{"compound": "Hg2SnS4", "space_group": "I-42m", "method": "r2SCAN+rVV10", "formation enthalpy [eV atom⁻¹]": -0.30}
{"compound": "Cr3B2", "space_group": "P4/mbm", "method": "r2SCAN meta-GGA", "formation enthalpy [eV atom⁻¹]": -0.30}
{"compound": "Nb3SiTe6", "space_group": "Pnma, No. 62", "method": "r2SCAN+rVV10", "formation enthalpy [eV atom⁻¹]": -0.56}
{"compound": "Ni2BiS", "space_group": "P4/nmm, No. 129", "method": "r2SCAN meta-GGA", "formation enthalpy [eV atom⁻¹]": -0.05}
{"compound": "CaPbTe2", "space_group": "P4/mmm, No. 123", "method": "r2SCAN+rVV10", "formation enthalpy [eV atom⁻¹]": -1.20}
{"compound": "tialite (Al2TiO5)", "experiment": "formation enthalpy = -2607 kJ/mol (298 K)", "method": "HSE06 hybrid DFT", "formation enthalpy [eV atom⁻¹]": -3.16}
{"compound": "NO3Cl", "space_group": "P2_12_12_1, No. 19", "method": "r2SCAN+D4", "formation enthalpy [eV atom⁻¹]": -0.12}
{"compound": "BaBi2O6", "space_group": "P-31m, No. 162", "method": "r2SCAN+rVV10", "formation enthalpy [eV atom⁻¹]": -1.55}
{"compound": "Sc3CrC3", "space_group": "Cmcm, No. 63", "method": "DFT (PBEsol)", "formation enthalpy [eV atom⁻¹]": -0.47}
{"compound": "LTT La2CoO4", "method": "r2SCAN+U", "formation enthalpy [eV atom⁻¹]": -3.03}
{"compound": "Ba2CoSi2O7", "space_group": "P-42_1m, No. 113", "method": "r2SCAN+U", "formation enthalpy [eV atom⁻¹]": -3.00}
{"compound": "antifluorite Rb2S", "space_group": "Fm-3m, No. 225", "experiment": "formation enthalpy = -348.3 kJ/mol (298 K)", "method": "HSEsol", "formation enthalpy [eV atom⁻¹]": -1.12}
{"compound": "spinel CuIn5S8", "method": "HSE06 hybrid DFT", "formation enthalpy [eV atom⁻¹]": -0.67}
{"compound": "AgInSiS4", "space_group": "I-4, No. 82", "method": "r2SCAN+rVV10", "formation enthalpy [eV atom⁻¹]": -0.65}
{"compound": "RuSn4", "space_group": "Ccce, No. 68", "method": "DFT (PBEsol)", "formation enthalpy [eV atom⁻¹]": -0.09}
{"compound": "Ba7Bi3O2", "space_group": "I4/mmm, No. 139", "method": "r2SCAN meta-GGA", "formation enthalpy [eV atom⁻¹]": -1.70}
{"compound": "Ca4HfN4", "space_group": "P-1, No. 2", "method": "HSE06+D3", "formation enthalpy [eV atom⁻¹]": -1.31}
{"compound": "PbSi3Te4", "space_group": "Pm-3m, No. 221", "method": "r2SCAN+rVV10", "formation enthalpy [eV atom⁻¹]": 0.18}
{"compound": "NaBa2LaTi4O12", "space_group": "I4/mmm, No. 139", "method": "r2SCAN meta-GGA", "formation enthalpy [eV atom⁻¹]": -3.35}
{"compound": "Zr3Ti2Ga3", "space_group": "P63/mcm", "method": "r2SCAN meta-GGA", "formation enthalpy [eV atom⁻¹]": -0.59}
{"compound": "Rb3PdO2", "space_group": "P4_12_12, No. 92", "method": "r2SCAN meta-GGA", "formation enthalpy [eV atom⁻¹]": -0.99}
{"compound": "Sc2S3-type Lu2Se3", "method": "r2SCAN meta-GGA", "formation enthalpy [eV atom⁻¹]": -2.10}
{"compound": "CaAu2In", "space_group": "P6_3/mmc, No. 194", "method": "r2SCAN meta-GGA", "formation enthalpy [eV atom⁻¹]": -0.68}
{"compound": "PtCd", "space_group": "P4/mmm, No. 123", "method": "r2SCAN meta-GGA", "formation enthalpy [eV atom⁻¹]": -0.42}